Crystal, Space group, Case, Method, Remark, Result
one K atom on free-standing monolayer 1H-WS2 with two neighbouring empty S columns, -, -, rev-vdW-DF2 on r²SCAN+rVV10 geometries, not checked against measurements, penetration barrier through the sheet from the landing site 5.68 eV
Ir(111) with 3.9 O/nm² on the terrace, -, "etch step *IrO + *O → IrO2(g) (the Ir is an adatom, and takes O from the terrace), simulation cell with a 1.02 nm² cross-section parallel to the surface", r²SCAN+rVV10, not checked against measurements; the open-shell product is less sure, E_rxn to the isolated products 4.11 eV; desorption energy of the volatile product 3.77 eV
gas-phase reaction Si(CH3)3(NHSi(CH3)3) + cyclo[NHSiH2NHSiH2] → Si(CH3)3(NHSiH2NHSiH2NHSi(CH3)3), -, second reactant: a molecular model of a silazane ring of two Si; surface modeled: silicon nitride, ωB97X-D3(BJ), -, "Si–N bond distance (reacting bond, first reactant) 1.73 Å; MBO(Si–N) for the reacting bond in the first reactant 1.08; net atomic charge on the first reactant's reaction-site Si from Hirshfeld population analysis 0.42 e"
gaseous MoCpCl(CO)2, -, -, r²SCAN-D4//ωB97X-D3(BJ), -, E(triplet) − E(singlet) 6.7 kJ mol⁻¹
clean C54-TiSi2(001), -, "reaction aniline → NHPh* + H* (by N-H scission, with further changes of bonds), cell footprint 1.57 nm²", RPBE//r²SCAN+rVV10, r2SCAN+rVV10 missed its lab check on barriers; includes a rearrangement of the surface; other bonds change too; the slab has a lower form, "ETS − EIS, with the adsorbed state as initial state (IS) 1.05 eV"
gas-phase reaction Y(guan)3 → Y(guan)2 + guan, -, "guan: N,N'-diisopropyl-2-dimethylamidoguanidinato", a collision-limit estimate on r²SCAN-D4//PBE0-D3(BJ), not checked against measurements; the functionals disagree widely, log₁₀ of the upper-bound high-pressure-limit rate coefficient in s⁻¹ at 200 °C -28.1; log₁₀ of the upper-bound high-pressure-limit rate coefficient in s⁻¹ at 300 °C -19.2; log₁₀ of the upper-bound high-pressure-limit rate coefficient in s⁻¹ at 400 °C -12.9
amorphous SiO2 between Mo(110) electrodes with 1.8 more O per nm², -, model's 4 O atoms bonded to three Mo and one Si in the amorphous SiO2 in a stack, PBEsol on r²SCAN geometries, "atoms' shifts narrowly missed their lab check; one small model of the interface; the stack has a lower, rebuilt form; the shift's zero is unsure by a few tenths of an eV", site-averaged initial-state O 1s XPS shift relative to the mean line 3 to 5.5 Å away from the metal in amorphous SiO2 0.84 eV; minimum initial-state O 1s core-level shift relative to the mean line in amorphous SiO2 3 to 5.5 Å from the metal 0.76 eV; maximum initial-state O 1s core-level shift relative to the mean line in amorphous SiO2 3 to 5.5 Å from the metal 0.91 eV
abstraction reaction NbCl5 + SiH3 → NbCl4 + SiH3Cl in the gas phase, -, -, PW6B95-D3(BJ)//ωB97X-D3(BJ), the same calculation in ωB97M-V missed its lab check on transition metals' reaction enthalpies, reaction enthalpy ΔHr (298 K) -172.7 kJ mol⁻¹
0.5 ML O(3-fold hollow)/Mo(110)-(2×1), -, "surface Mo atom (bonded to H, O and 10 Mo; 1.1 Å below the adsorbate-free surface's top heavy atom) beside the adsorbed product of the step NH3 → NH2* + H* (NH3 dissociates at a bond to H), areal coverage of 0.89 per square nanometer", r²SCAN on r²SCAN+rVV10 geometries, the product may have lower forms, "ground-state q_Bader(Mo) 0.52 e; Bader charge on Mo in the core-hole state, including the charge of the hole 0.07 e"
"Ru(0001), with a quarter layer of O in hcp hollows (2×2)", -, "Br atom (bonded to 3 Ru of the surface; one of 2 alike) of reacted Br2 (split into 2 × Br (on Ru)), coverage 0.99 per nm²", r²SCAN ΔSCF on r²SCAN+rVV10 geometries, not checked against measurements; other products may be lower, "shift in the bromine 3d5/2 binding energy with respect to bromine bonded to bromine in gaseous Br2, once the adsorbate-free surface's work function is added -3.37 eV; Br 3d5/2 core-level shift in the initial-state approximation (referenced to Br bonded to Br in gas-phase Br2, with the pre-adsorption work function added) 0.07 eV; core-hole screening component of the Br 3d5/2 XPS shift relative to Br-bonded Br in gaseous Br2 after adding the work function of the surface without the adsorbate -3.44 eV"
the Σ3 (110) twist grain boundary in diamond-cubic Ge, -, -, DFT-HSE06, not checked against measurements, interfacial energy of the grain boundary 0.635 J/m^2
Ag in place of one Si atom 3.0 Å below the Si-terminated NiSi2(111) surface, -, -, RPBE on rescaled rev-vdW-DF2 geometries, the same calculation in rev-vdW-DF2 missed its lab check on pure metals, "ΔE_sub (Ag from Ag(s), Si to Si(s)) 0.69 eV; energy of the impurity at this site relative to the same kind of site 4.6 Å deep (negative means more stable here) 0.04 eV"
"N/Al3Lu(111) (L1_2, 1 adatom/cell)", -, surface cell area 120 Å², PBEsol + Boltzmann transport, the same calculation in r2SCAN missed its lab check on pure metals, "degree of diffuse electron scattering, 1 - p (0 when purely specular) 0.684; (ρ − ρ_bulk)·d per surface of a thick film 14.51 μΩ cm nm; per-defect diffuse scattering cross section 7.4 Å²; increase in ρt over the clean surface, normalized to 1 defect per nm² 1.56 μΩ cm nm"
reaction in water of the HF2⁻ anion with the silicon nitride model compound Si(NHSiH3)2(NH2)-NHSiH3 to break the Si–N bond, -, "associative pathway, 3 additional explicit waters, etchant concentration 1 mol/L", ωB97M-V/C-PCM//B3LYP-D4, this method missed its lab check, ΔG‡ of TS4 (Si–N bond scission) measured from the separated reactants at 25 °C 25.3 kJ mol⁻¹; ΔG of the product complex vs. separated reactants (25 °C) -31.7 kJ mol⁻¹
gas-phase reaction SbMe2(NMe2) → SbMe2 + NMe2, -, -, a collision-limit estimate on r²SCAN-D4//PBE0-D3(BJ), not checked against measurements, log₁₀ of the upper-bound high-pressure-limit rate coefficient in s⁻¹ at 200 °C -2.4; log₁₀ of the upper-bound high-pressure-limit rate coefficient in s⁻¹ at 300 °C 1.3; log₁₀ of the upper-bound high-pressure-limit rate coefficient in s⁻¹ at 400 °C 3.9
Si(100)-(2×1) with the dangling bond of every dimer atom saturated by one H, -, "O atom (in C13H17HfO; bonded to C and Hf) of the adsorbed product of the step Si-H* + Hf(MeCp)2Me(OMe) → Si-Hf(MeCp)2(OMe)* + CH4, areal coverage of 0.85 per square nanometer", HSE06 ΔSCF on r²SCAN+rVV10 geometries, "its lab check passed, but had no case like this; the product may have lower forms", O 1s XPS binding energy referred to the vacuum level of the surface before adsorption and calibrated to a single measured peak 536.11 eV
OCH3-terminated α-cristobalite SiO2(101) (4.9 OCH3/nm²), -, "reaction OMe* + aniline → NHPh* + MeOH, cell footprint 1.63 nm², gas pressure set to 10 Pa", transition-state theory on ωB97M-V//r²SCAN+rVV10, r2SCAN+rVV10 missed its lab check on sticking probabilities, "Arrhenius activation energy at 250 °C, relative to the adsorbed state 1.92 eV; log k (base 10, k in s⁻¹) for the surface reaction from the adsorbed state at 250 °C -8.0; log10 of the rate constant of the reverse reaction in s⁻¹ at 250 °C -3.4; log10 of the fraction of impinging molecules that react at 250 °C -19.7"
gaseous Rh(hfac)(C2H4)⁻, -, "doublet, anion of: (ethylene)(hexafluoroacetylacetonato)rhodium", ωB97X-D3(BJ), -, energy of zero-point vibrations 3.241 eV
Ca/Ti co-substituted wurtzite GaN with cation-site fractions of 16.7% Ca and 16.7% Ti, -, "(0001) layer biaxially strained by 0%, one Ga32Ca8Ti8N48 quasirandom cell, no configurational averaging", r²SCAN+rVV10, not checked against measurements, lattice parameter a 3.300 Å; c-axis length 5.244 Å
CoCp2 adsorbed on a free monolayer of MoS2, -, "molecular adsorption, coverage 0.72 nm⁻²", HSE06-D3//r²SCAN+rVV10, "not checked against measurements; the program warned about an electronic state; the gap nearly closes, so it's sensitive to the cell and method", E_ads (negative for stable adsorption) -0.66 eV
SnO2 (P42/mnm) with W on 2.08% of the Sn sites (5.7×10²⁰ cm⁻³), -, "periodic array of neutral dopants, at the undoped r2SCAN lattice, no spin-orbit coupling", LAK on r²SCAN geometries, not checked against measurements, Fermi energy measured from the bottom of the conduction band in the dopant-free host with as many added electrons and a uniform neutralizing background 0.862 eV
amorphous Al2O3 with 7.2 OH/nm², -, "reaction PhCOOH → C7H5O2* + H* (by O-H scission; PhCOOH = benzoic acid), cell footprint 1.11 nm², gas pressure set to 10 Pa", transition-state theory on HSE06-D3(BJ)//r²SCAN+rVV10, r2SCAN+rVV10 missed its lab check on sticking probabilities; includes a surface proton's move; one patch of a glass that a learned potential made; other bonds change too; the slab has a lower form, "log k (base 10, k in s⁻¹) for the surface reaction from the adsorbed state at 250 °C 10.6"
cyclo[CH2CH2CH2CH2CHCH] adsorbed on Al-terminated γ-TiAl(110), -, -, rev-vdW-DF2, this method missed its lab check on binding energies, "adsorption Gibbs free energy ΔG_ads(T, p) at T = 200 °C and p = 10 Pa, harmonic approximation 0.61 eV; adsorption Gibbs free energy ΔG_ads(T, p) at T = 300 °C and p = 10 Pa, harmonic approximation 0.84 eV; adsorption Gibbs free energy ΔG_ads(T, p) at T = 400 °C and p = 10 Pa, harmonic approximation 1.07 eV"
Cl substituting for Al at the Σ3 (112)[1-10] symmetric tilt grain boundary in CsCl-type IrAl, -, "most stable site, one solute atom per 0.88 nm²", DFT-r2SCAN, -, nearest Al neighbour distance from the Cl solute 2.24 Å; nearest Ir neighbour distance from the Cl solute 2.45 Å; net atomic charge of the Cl solute (Bader) -0.67 e; Voronoi volume of the Cl solute 15.3 Å³
amorphous InGaZnO4 (cooled at 270 K/ps), -, "In atom (bonded to 5 O and 1 H; to 6 O without the defect; 1.83 Å from the defect) at interstitial H (charge -1; as H on metal; nearest metals Zn at 1.6 Å, In at 1.8 Å, Zn at 3.0 Å, Ga at 3.2 Å and In at 3.3 Å)", LAK on r²SCAN geometries, "such values missed their lab check, which had only other elements; a learned potential made the glass; usually not the lowest form at this charge; includes a lasting rearrangement of the glass", indium-115 quadrupolar coupling C_Q 166 MHz
Sc2Au2Sn, P4/mbm, r2SCAN structure, HSE06 + Boltzmann transport with a constant mean free path, not checked against measurements, "transverse Lorentz-force magnetoresistance Δρ/ρ (mean over three axes, B × MFP = 100 T nm) 1.4 %; transverse Lorentz-force magnetoresistance Δρ/ρ (mean over three axes, B × MFP = 1000 T nm) 43 %; longitudinal orbital magnetoresistance Δρ/ρ at Bℓ = 100 T nm, averaged over three axes 0.67 %; longitudinal orbital magnetoresistance Δρ/ρ at Bℓ = 1000 T nm, averaged over three axes 12 %"
wurtzite AlN with 16.7% Gd on the cation sublattice, -, "(0001) layer biaxially strained by +3%, one Al40Gd8N48 quasirandom cell, no configurational averaging", DFT-r2SCAN, the same calculation in r2SCAN+rVV10 missed its lab check, "ε∞,⊥ 4.88; ε∞ parallel to c 4.97"
gaseous TaClBr3⁺, -, cation of: tribromochlorotantalum, ωB97M-V//ωB97X-D3(BJ), -, GS spin multiplicity 1
an O vacancy with added 2 H near the interface of amorphous Al2O3 on amorphous InGaZn4O7, -, 0.7 Å into the amorphous Al2O3 from interface 1, DFT-HSE06, one site in one model; the passivant doesn't stay bonded at the defect, "net spin magnetic moment in charge state +3 1 μ_B; maximum Hirshfeld spin moment on a single atom (Zn), charge state +3 0.41 μ_B"
"Si0.5Ge0.5(100)-(2×1) with one H per dimer atom, after taking up 4.9 HCl per nm²", -, simulation cell with a 1.23 nm² cross-section parallel to the surface, r²SCAN+rVV10, "a rebuilt layer, which a real surface needn't reach; from a provisional projection; one random arrangement of the alloy", "mean ICOHP of the intact back bonds to Ge, Si before the modification (surface Ge bonded to 1 H of the added atoms) -5.23 eV; mean ICOHP of the intact back bonds to Ge, Si after the modification (surface Ge bonded to 1 H of the added atoms) -5.41 eV"
"TaCl5 on NH2/NH-covered amorphous Si3N4 (4.3 and 4.3 per nm², respectively)", -, "molecular adsorption, coverage 0.86 nm⁻²", ωB97M-V//r²SCAN+rVV10, "not checked against measurements; one small patch, and a learned potential made the glass; the surface is metastable, as it has a lower form; a bond of the surface opens", E_ads (negative for stable adsorption) -2.10 eV
the gas-phase dissociative ionization e⁻ + AlI2 → AlI⁺ + I + 2 e⁻, -, -, B2GP-PLYP-D3(BJ)//ωB97X-D3(BJ), not checked against measurements, thermochemical onset at 0 K 10.32 eV